Calculated properties

1. (101) surface of α-cristobalite SiO₂ with 4.9 Q³ silanols per nm², reaction O-GaEt2* + H → O-GaEt(CH2CH2)* + H2 (hydrogen abstraction by a radical; following O-H* + GaEt3 → O-GaEt2* + C2H6; the grafted Ga is bonded to one O and one OH of the surface), lateral cell size 1.63 nm²: HSE06-D3(BJ)//r²SCAN+rVV10 (remark: not checked against measurements) activation barrier (from the adsorbed state) 0.19 eV, transition-state energy (relative to the separated reactants) 0.22 eV, reverse barrier (from the adsorbed products) 0.45 eV, overall barrier (largest rise from any state to a later one, desorption included) 0.22 eV